Simulation summary

Task: estimate the r2SCAN+rVV10 result for a (201)-oriented CuLaSb2 surface (P4/nmm, tetragonal).
Answer: WF 4.08 eV

Q: What does HSE06 give for magnesium metastannate (Pnma, orthorhombic)?
A: The computed minimum direct band gap is 4.09 eV, the density is 5.81 g cm⁻³ and the signed distance to the hull of all other phases (positive above) is 82 meV per atom.

Task: estimate the r2SCAN+rVV10, with faces that a learned potential relaxed and DFT didn't result for BiKZr (I4/mmm, tetragonal) (face: (0 0 1)).
Answer: E_form of a 5 nm particle from MLFF-relaxed slabs not re-relaxed in DFT -0.279 eV per atom

Q: What does r2SCAN+rVV10, without spin-orbit coupling, over all directions give for Ag2Cl8Sn2Sr (Pnn2, orthorhombic)?
A: The conduction-band effective mass is 1.06 m_0.

Q: What does r2SCAN+rVV10 give for the (111) surface of Cu2TaNiTe4 (Fmm2)?
A: The E_surf is 0.53 J/m^2.

Task: estimate the r2SCAN result for Ge3Mn3Ni (Pnma, orthorhombic).
Answer: ΔE_f -0.18 eV per atom

Q: What does r2SCAN give for ordered MgSe0.2S0.8 (R3m, rhombohedral)?
A: The net magnetic moment μ is 0.00 μB/atom.

Task: estimate the r2SCAN+rVV10 result for Te4Zr3 (P6_3/m, hexagonal).
Answer: elastic shear modulus 31 GPa and modulus of elasticity in tension 77 GPa

Q: What does r2SCAN+rVV10 give for a (0001)-oriented S16Se10Ti13 surface (P-3m1, trigonal)?
A: The WF is 6.28 eV.

Q: What does r2SCAN give for PdTi35N36 (P4/mmm)?
A: The cell volume per atom is 9.5 A^3/atom.

Task: estimate the a calculation of effective masses (r2SCAN on HSE06's structure, without spin-orbit coupling) result for Bi2MgO4 (P4_2/mbc, tetragonal).
Answer: energy separation between the highest and second-highest valence bands at the VBM k-point 0.00 eV

Task: estimate the r2SCAN result for BaGaMg (P4/nmm, tetragonal).
Answer: elastic shear modulus 17 GPa and modulus of elasticity in tension 42 GPa

Q: What does r2SCAN+rVV10 give for a (110)-oriented AgAlBe2Te4 surface (I-42m, tetragonal)?
A: The E_surf is 0.48 J/m^2.

Task: estimate the r2SCAN result for Na3NiAu2Bi3 (P-62m) (slab: large) (remark: −0.44 eV on another face).
Answer: r²SCAN adsorption energy of CO -1.40 eV

Task: estimate the r2SCAN+rVV10 result for Gd2O3 (P63mc) (remark: the magnetic order is undecided).
Answer: net magnetic moment μ 0.00 μB/atom

Q: What does r2SCAN+rVV10 give for IrSbTe (Pmn2_1, orthorhombic)?
A: The compression modulus is 132 GPa.

Q: What does r2SCAN give for B2O6PbZn (P2_1/c, monoclinic)?
A: The elastic shear modulus is 62 GPa and the modulus of elasticity in tension is 164 GPa.

Task: estimate the r2SCAN+rVV10 result for a (100)-oriented rock salt barium oxide surface (Fm-3m, cubic).
Answer: E_surf 0.53 J/m^2

Task: estimate the r2SCAN+U result for alpha-tin tungstate.
Answer: density 7.37 g cm⁻³

Q: What does r2SCAN+rVV10 give for Cs3SbO (P-4m2)?
A: The cell volume per atom is 39.1 A^3/atom.

Task: estimate the r2SCAN result for Li7O24Ta7W (R3, rhombohedral).
Answer: ΔE_f -2.88 eV per atom

Task: estimate the r2SCAN result for ScCu (Cmcm).
Answer: net magnetic moment μ 0.00 μB/atom

Q: What does r2SCAN give for Li5O30V12 (C2/m, monoclinic)?
A: The elastic shear modulus is 40 GPa and the modulus of elasticity in tension is 106 GPa.

Q: What does r2SCAN+rVV10 give for cesium potassium antimonide (Fm-3m, cubic)?
A: The density is 3.54 g cm⁻³, the signed distance to the hull of all other phases (positive above) is -33 meV per atom and the E_coh per atom is 1.95 eV per atom.

Task: estimate the PBE0 result for BaCaFLaO4Zn (Fmmm, orthorhombic).
Answer: computed minimum direct band gap 6.25 eV, density 5.89 g cm⁻³ and signed distance to the hull of all other phases (positive above) 56 meV per atom

Q: What does r2SCAN give for a (110)-oriented H5Li4Rh surface (I4/m, tetragonal)?
A: The WF is 1.91 eV.

Q: What does r2SCAN give for FeGeMo (F-43m, cubic)?
A: The density is 8.58 g cm⁻³, the signed distance to the hull of all other phases (positive above) is 70 meV per atom and the E_coh per atom is 4.77 eV per atom.

Q: What does r2SCAN+rVV10 give for MgS2V (R-3m, rhombohedral)?
A: The computed energy band gap is 1.50 eV.

Task: estimate the r2SCAN result for NaCaSnSbO6 (R-3).
Answer: cell volume per atom 13.1 A^3/atom

Task: estimate the r2SCAN result for a (001)-oriented GeO8Zr3 surface (Fmm2, orthorhombic).
Answer: E_surf 1.03 J/m^2

Task: estimate the r2SCAN result for B2MnTh (Pnma, orthorhombic).
Answer: density 9.58 g cm⁻³, signed distance to the hull of all other phases (positive above) 119 meV per atom, E_coh per atom 5.71 eV per atom and total DOS at the Fermi energy 0.30 per eV per atom

Q: What does r2SCAN give for Sc2OsGa (Fm-3m)?
A: The density is 8.39 g cm⁻³, the signed distance to the hull of all other phases (positive above) is 63 meV per atom, the E_coh per atom is 5.33 eV per atom and the total DOS at the Fermi energy is 0.48 per eV per atom.